Calculated properties

transition-state theory on optB88-vdW//r2SCAN+rVV10 gives the reaction F* + HfCl4 → Cl* + HfFCl3 at a full inhibitor layer of aniline (bound by aniline → aniline*; 3.3 per nm²), less one molecule per cell, on HfO2 (amorphous, 6.7 surface F per nm²) (at a gas pressure of 10 Pa, in a 1.19 nm² simulation cell) (remark: not checked against measurements; one patch of a glass that a learned potential made; the slab has a lower form; with estimated vibrations) an Arrhenius E_a of the reaction from the adsorbed state at 250 °C of 0.07 eV, a base-10 logarithm of the unimolecular rate constant from the adsorbed state in s⁻¹ at 250 °C of 12.4, a log10 of the rate constant of the reverse reaction in s⁻¹ at 250 °C of 4.5, an activation energy from the local Arrhenius slope for gaseous product desorption at 250 °C of 1.87 eV, a common logarithm of k_des in s⁻¹ for the volatile product at 250 °C of 0.3 and a log10 of the reactive sticking probability at 250 °C of 0.0.
optB88-vdW//r2SCAN+rVV10 predicts that tetrakis(dimethylamido)molybdenum adsorbed on a full inhibitor layer of bis(dimethylamino)dimethylsilane (bound by SiMe2(NMe2)2 + H* → SiC4H12N* + C2H7N; 2.1 per nm²) on amorphous SiO2 with 4.1 OH/nm² (surface cell area 1.45 nm²) (remark: not checked against measurements; one patch of a glass that a learned potential made; the slab has a lower form) has a molecular adsorption energy (negative if bound) of -0.89 eV.
RPBE//r2SCAN+rVV10 predicts that the reaction RuCpEt(CO)2 → C9H9O2Ru* + H* (by C-H scission, with the H going to the surface's N; RuCpEt(CO)2 = dicarbonyl(cyclopentadienyl)(ethyl)ruthenium) on pristine (100) surface of TiN (surface cell area 1.16 nm²) (remark: not checked against measurements) has a final-state energy with products adsorbed, relative to reactants at infinite separation of 1.47 eV.